Calculated properties

* Au1 Pd1 Sn8 (C222): PET-OMAD-S (machine-learned potential) lowest zone-center optical phonon frequency (negative if imaginary) 36.79 cm^-1